Simulation summary

compound & system & method & remark & arsenic-75 quadrupolar coupling constant C_Q [MHz] & EFG asymmetry (V_xx − V_yy)/V_zz & spin density integrated over the atom's Voronoi cell [electrons] & spin-up minus spin-down s occupation in the atom's PAW sphere [electrons] & integrated p spin density inside the atomic PAW sphere [electrons] & d-orbital spin population in the atom's PAW sphere [electrons] \\
\hline
ZB gallium arsenide & Pt-for-Ga substitution (Pt_Ga), charge 0, spin 3/2, about Td symmetry, nucleus: As with 1 Pt at 2.44 Å and 3 Ga at 2.45 to 2.46 Å, 2.44 Å from the atom with the most spin, mean of 4 alike & HSE06 hybrid DFT & the ground state is unsure & 24.7 & 0.00 & 0.256 & 0.010 & 0.117 & 0.005 \\